First-principles data

## rocksalt lead telluride (Fm-3m), (001) facet, 16.1 Å thick film
CHGNet 0.3.0 (machine-learned potential) results
surface energy γ: 0.08 J/m^2

## Al5PAs3Sb (Imm2), (010) facet, 4.1 Å thick film
PBEsol results
remark: doubtful: it includes the strain energy of another functional's geometry
surface energy γ: 0.64 J/m^2

## Mg3ZnIn2 (P-62m), (010) facet, 19.9 Å thick film
r2SCAN results
surface energy γ: 0.61 J/m^2

## hexagonal close-packed titanium, (11-20) facet, 5.9 Å thick film
MEAM (force field) results
surface energy γ: 2.55 J/m^2
experimental value: Ti (P63/mmc): mean surface energy = 1.7 J/m²

## antifluorite Li2S (Fm-3m), (111) surface, 9.9 Å film
revPBE+D3(BJ) results
remark: doubtful: it includes the strain energy of another functional's geometry
surface energy γ: 0.78 J/m^2

## TlGaPAs (R3m), (11-20) facet, 4.1 Å thick film
PBEsol results
surface energy γ: 0.44 J/m^2

## germanium dioxide (GeO2) (I4_1/amd), (001) facet, 11.4 Å thick film
PBEsol results
surface energy γ: 1.89 J/m^2

## B20 NiSi (P213), (001) surface, 11.3 Å film
PBE results
surface energy γ: 0.80 J/m^2

## alpha-gallium, (010) facet, 11.5 Å thick film
r2SCAN+D3(BJ) results
remark: doubtful: it includes the strain energy of another functional's geometry
surface energy γ: 1.29 J/m^2
experimental value: Ga (Cmce): mean surface energy = 0.77 J/m² (293 K)

## CdHgTe2 (R3m), (11-20) facet, 9.2 Å thick film
PET-OMat-S+D3(BJ) (machine-learned potential) results
surface energy γ: 0.30 J/m^2

## orthorhombic perovskite strontium stannate (Pnma), (100) facet, 11.6 Å thick film
MACE-MPA-0+D3(BJ) (machine-learned potential) results
surface energy γ: 1.48 J/m^2

## Ga6AsP2Sb3 (P31m), (10-10) facet, 18.7 Å thick film
PET-MAD-S 1.6 (machine-learned potential) results
surface energy γ: 0.45 J/m^2